{"compound": "TiMoSn4", "space_group": "I4/mcm", "method": "r2SCAN", "absorption of a small sphere in water (400 to 700 nm) [μm²/μm³]": 10, "absorption of a small sphere in water (700 to 1350 nm) [μm²/μm³]": 4.4}
{"compound": "Y8Si3AsTe3", "space_group": "R-3m", "method": "r2SCAN+rVV10", "states at the Fermi level [per eV per atom]": 0.27}